Simulation summary

Task: estimate the harmonic transition-state theory on r2SCAN+rVV10//rev-vdW-DF2 result for the reaction (Cp)* → CHCHCHCHCH* on Ni/Si-terminated NiSi(111) (remark: the same calculation in rev-vdW-DF2 missed its lab check on barriers).
Answer: base-10 logarithm of the forward reaction rate constant in s⁻¹ at 200 °C -3.6, base-10 logarithm of the forward reaction rate constant in s⁻¹ at 300 °C -0.6, base-10 logarithm of the forward reaction rate constant in s⁻¹ at 400 °C 1.5 and log10 of the reverse rate constant in s⁻¹ at 300 °C 2.1

Q: What does harmonic transition-state theory on RPBE//rev-vdW-DF2 give for the reaction CO* → C* + O* on Mo(110) precovered with 8.9 C per nm² (1.12 nm² cell) (remark: the surface itself rearranges; the layer rearranges into a higher form than its reference, and a lower one may exist; the layer has a lower arrangement that the search missed; may include a further rebuilding of the surface)?
A: The base-10 logarithm of the forward reaction rate constant in s⁻¹ at 200 °C is 5.1, the base-10 logarithm of the forward reaction rate constant in s⁻¹ at 300 °C is 6.5, the base-10 logarithm of the forward reaction rate constant in s⁻¹ at 400 °C is 7.4 and the log10 kb (s⁻¹ per site, unit coverages) at 300 °C is -6.2.

Q: What does harmonic transition-state theory on optB88-vdW//rev-vdW-DF2 give for the reaction Ir(MeCp)(cod)* + O* → Ir(cyclo[CCH2CH2CHCHCH2CH2CH])(MeCp)* + OH* on Ir(111) (cod: 1,5-cyclooctadiene) (remark: the same calculation in rev-vdW-DF2 missed its lab check on barriers; a lower path, on which other bonds change too, may exist)?
A: The common logarithm of the rate constant of the forward reaction in s⁻¹ per site, at 200 °C and unit coverages is 2.7, the common logarithm of the rate constant of the forward reaction in s⁻¹ per site, at 300 °C and unit coverages is 4.5, the common logarithm of the rate constant of the forward reaction in s⁻¹ per site, at 400 °C and unit coverages is 5.8 and the log10 kb (s⁻¹ per site, unit coverages) at 300 °C is -13.2.

Task: estimate the harmonic transition-state theory on optB88-vdW//rev-vdW-DF2 result for the decomposition CH2N* → CH2* + N* over Si-terminated IrSi(011), indexed with b < a < c (remark: the same calculation in rev-vdW-DF2 missed its lab check on barriers).
Answer: base-10 logarithm of the forward reaction rate constant in s⁻¹ at 200 °C -8.9, base-10 logarithm of the forward reaction rate constant in s⁻¹ at 300 °C -5.4, base-10 logarithm of the forward reaction rate constant in s⁻¹ at 400 °C -2.8 and log10 kb (s⁻¹ per site, unit coverages) at 300 °C 3.6

Task: estimate the harmonic transition-state theory on rev-vdW-DF2 result for the reaction Ni(tmeda)Cl2* → Ni(CH3N(CH3)CH2CHN(CH3)CH3)Cl2* + H* on Al/Ni-terminated NiAl(110) precovered with 12.2 Al per nm² (1.64 nm² cell, tmeda: tetramethylethylenediamine) (remark: this method missed its lab check on clean surfaces' barriers; an adsorbed state may be short-lived; it may split as it lands; the surface itself rearranges; only an estimate, as no saddle converged; may be too fast, as any rise to the separated fragments isn't counted).
Answer: base-10 logarithm of the forward reaction rate constant in s⁻¹ at 200 °C 6.5, base-10 logarithm of the forward reaction rate constant in s⁻¹ at 300 °C 7.8 and base-10 logarithm of the forward reaction rate constant in s⁻¹ at 400 °C 8.7

Task: estimate the harmonic transition-state theory on rev-vdW-DF2 result for TiI4(ads) → TiI3(ads) + I(ads) on TiSi2(111) (C54 phase, Si termination, Cl precoverage 10.3 nm⁻²) (1.36 nm² cell) (remark: this method missed its lab check on clean surfaces' barriers; the surface itself rearranges; the layer rearranges into a lower form than its reference; it may split as it lands; the layer has a lower arrangement that the search missed; counts from the reactant's rearranged layer; the top may be too high, as its layer is in a higher form than the reactant's; may include a further rebuilding of the surface; may be too fast, as any rise to the separated fragments isn't counted).
Answer: base-10 logarithm of the forward reaction rate constant in s⁻¹ at 200 °C -2.9, base-10 logarithm of the forward reaction rate constant in s⁻¹ at 300 °C -0.3 and base-10 logarithm of the forward reaction rate constant in s⁻¹ at 400 °C 1.5

Task: estimate the harmonic transition-state theory on r2SCAN+rVV10//rev-vdW-DF2 result for acac loss from adsorbed SiHOC(CH3)(CHC(CH3)(O)), giving acac* + SiH*, on Co/Si-terminated CoSi(100) (acac: acetylacetonate) (remark: the same calculation in rev-vdW-DF2 missed its lab check on barriers; the barrier may be too low, as DFT didn't follow the whole path; the slab's lower magnetic state isn't used).
Answer: base-10 logarithm of the forward reaction rate constant in s⁻¹ at 200 °C 1.2, base-10 logarithm of the forward reaction rate constant in s⁻¹ at 300 °C 3.4, base-10 logarithm of the forward reaction rate constant in s⁻¹ at 400 °C 4.9 and log10 kb (s⁻¹ per site, unit coverages) at 300 °C 6.0

Task: estimate the harmonic transition-state theory on r2SCAN+rVV10//rev-vdW-DF2 result for the decomposition of adsorbed SiCl2OC(CH3)(CHC(CH3)(O)) to adsorbed acetylacetonate and adsorbed SiCl2 on the silicon-terminated (011) surface of PtSi (indexed with b < a < c) (acac: acetylacetonate) (remark: the same calculation in rev-vdW-DF2 missed its lab check on barriers; the barrier may be far too high, as the path may not begin at the reactant's lowest pose).
Answer: base-10 logarithm of the forward reaction rate constant in s⁻¹ at 200 °C -5.5, base-10 logarithm of the forward reaction rate constant in s⁻¹ at 300 °C -2.0, base-10 logarithm of the forward reaction rate constant in s⁻¹ at 400 °C 0.4 and log10 kb (s⁻¹ per site, unit coverages) at 300 °C 4.8

Q: What does harmonic transition-state theory on r2SCAN+rVV10//rev-vdW-DF2 give for the reaction H2O* + Br* → HBr* + OH* on Mo/N-terminated β-Mo2N(001) (remark: the same calculation in rev-vdW-DF2 missed its lab check on barriers; only an estimate, as no saddle converged)?
A: The common logarithm of the rate constant of the forward reaction in s⁻¹ per site, at 200 °C and unit coverages is -4.1, the common logarithm of the rate constant of the forward reaction in s⁻¹ per site, at 300 °C and unit coverages is -1.1 and the common logarithm of the rate constant of the forward reaction in s⁻¹ per site, at 400 °C and unit coverages is 1.0.

Q: What does harmonic transition-state theory on r2SCAN+rVV10//rev-vdW-DF2 give for *Rh(C2H4) → *Rh + *C2H4 on Rh(111) (remark: the same calculation in rev-vdW-DF2 missed its lab check on barriers; the slab's lower magnetic state isn't used)?
A: The base-10 logarithm of the forward reaction rate constant in s⁻¹ at 200 °C is 7.4, the base-10 logarithm of the forward reaction rate constant in s⁻¹ at 300 °C is 8.2, the base-10 logarithm of the forward reaction rate constant in s⁻¹ at 400 °C is 8.8 and the log10 kb (s⁻¹ per site, unit coverages) at 300 °C is 11.1.

Task: estimate the harmonic transition-state theory on rev-vdW-DF2 result for the dissociation of adsorbed Si2H6 into adsorbed SiH3SiH2 and H on O-precovered Ru(0001) (5.9 O atoms per nm²) (1.02 nm² cell) (remark: this method missed its lab check on clean surfaces' barriers; an adsorbate has partly split; it may split as it lands).
Answer: base-10 logarithm of the forward reaction rate constant in s⁻¹ at 200 °C 13.0, base-10 logarithm of the forward reaction rate constant in s⁻¹ at 300 °C 13.0 and base-10 logarithm of the forward reaction rate constant in s⁻¹ at 400 °C 13.0

Q: What does harmonic transition-state theory on rev-vdW-DF2 give for cleavage of hydrogen from surface-bound CH2NH, with CHNH and H both staying adsorbed, on θ-CuAl2(001) terminated by aluminum (remark: this method missed its lab check on barriers)?
A: The base-10 logarithm of the forward reaction rate constant in s⁻¹ at 200 °C is -0.3, the base-10 logarithm of the forward reaction rate constant in s⁻¹ at 300 °C is 2.2, the base-10 logarithm of the forward reaction rate constant in s⁻¹ at 400 °C is 3.9, the log10 kb (s⁻¹ per site, unit coverages) at 300 °C is 7.7 and the log10 of the reactive sticking coefficient at 300 °C is 0.0.